Simulation summary

Zr3MnAl3Si2 in P-62m | SevenNet-l3i5 (machine-learned potential) | Voigt–Reuss–Hill shear modulus 49.24 GPa | E_VRH 130.2 GPa | C11 171.8 GPa | C12 85.27 GPa | C13 103.4 GPa | C33 175.0 GPa
Mg2ZnBN3 in P6_3/mmc | PET-OMAD-S (machine-learned potential) | Voigt–Reuss–Hill shear modulus 39.45 GPa | E_VRH 106.2 GPa | C11 183.5 GPa | C12 95.33 GPa | C13 57.92 GPa | C33 242.9 GPa
Cr3FeCo4 in P2/m | MEAM (force field) | Voigt–Reuss–Hill shear modulus 45.54 GPa | E_VRH 126.5 GPa | maximum zone-centre vibrational frequency of the computational cell 269.1 cm⁻¹ | total energy with respect to the Fmm2-ordered phase 2.662 meV atom⁻¹ | polycrystalline Poisson's ratio ν (Hill average) 0.389 | longitudinal wave velocity of the polycrystalline aggregate 5.530 km/s
Ba5Ga5Al in P-6m2 | PET-OMAD-S (machine-learned potential) | Voigt–Reuss–Hill shear modulus 17.36 GPa | E_VRH 43.02 GPa | C11 48.73 GPa | C12 8.76 GPa | C13 18.04 GPa | C33 65.87 GPa
TaCu2Al5 in I4/mmm, at p = 6 GPa | EAM (force field) | Voigt–Reuss–Hill shear modulus 34.06 GPa | E_VRH 93.68 GPa | C11 145.7 GPa | C12 121.0 GPa | C13 114.5 GPa | C33 135.8 GPa
Pb4CdSe2Te3 in R3m | MACE-MPA-0 (machine-learned potential) | Voigt–Reuss–Hill shear modulus 13.78 GPa | E_VRH 37.16 GPa | C11 56.13 GPa | C12 35.99 GPa | C13 30.98 GPa | C33 59.03 GPa
Ag2Cu3CoSn2 in Pm | PET-OMat-S (machine-learned potential) | Voigt–Reuss–Hill shear modulus 27.49 GPa | E_VRH 75.37 GPa | polycrystalline Poisson's ratio ν (Hill average) 0.371 | longitudinal wave velocity of the polycrystalline aggregate 3.808 km/s | isotropic aggregate V_S 1.726 km/s | θ_D from the mean sound velocity 230.8 K
Mn3Ir in Pm-3m | PBEsol (remark: doubtful: the cell is unstable against strain in DFT) | Voigt–Reuss–Hill shear modulus 182.8 GPa | E_VRH 459.3 GPa | C11 474.6 GPa | C12 234.1 GPa | C44 242.0 GPa | polycrystalline Poisson's ratio ν (Hill average) 0.256